With vdW-DF-cx, we obtain for Ag2Cu2Cd2SnGeSe8 (C2) (remark: doubtful: it includes the strain energy of another functional's geometry) an energy of mixing from AgCuCdGeSe4 and AgCuCdSnSe4 in the I-4 structure of 2.069 meV/atom.